Calculated properties

Formula, Case, Functional, Remark, ΔE relative to the polar Pca2_1 film [meV per formula unit]
t-phase HfO2 (P42/nmc) with 6.25% Al (cation-site basis) and 1.56% compensating O vacancies (O-site basis), "in-plane cell vectors of the polar phase's (111) plane scaled by -2% biaxial strain, own orientation of lowest energy, one special quasi-random Hf30Al2O63 cell", DFT-r2SCAN, "the same calculation in r2SCAN+rVV10 missed its lab check; the polar phase is strongly distorted; the tetragonal cell is distorted, and is tetragonal only on average", 2.2
polar orthorhombic (Pca21) ZrO2 with Sc on 6.25% of the cation sites and compensating vacancies on 1.56% of the O sites, "clamped to the polar phase's (111) plane at +1% biaxial strain, in its own lowest orientation, one quasi-random Zr30Sc2O63 cell", HSE06 on r²SCAN+rVV10 geometries, not checked against measurements, 0.0